Calculated properties

atomic H adsorbed on Ru(10-15) precovered with 5.9 C2H5 per nm², 1.35 nm² cell; rev-vdW-DF2 (remark: the layer rearranges into a lower form than its reference; the search may have missed a lower arrangement of the layer); net Bader charge of the adsorbate -0.24 e; ΔWF on adsorption 0.02 eV; upper end of the adsorbate's harmonic vibrational spectrum 1325 cm⁻¹
MoCl adsorbed on Mo(110) with an Si precoverage of 14.3 nm⁻², supercell area of 1.12 nm²; rev-vdW-DF2 (remark: the surface itself rearranges); net Bader charge of the adsorbate -0.03 e; ΔWF on adsorption 0.38 eV; upper end of the adsorbate's harmonic vibrational spectrum 330 cm⁻¹